According to r2SCAN, InSbO4 [I41md] has a bulk modulus of 187 GPa.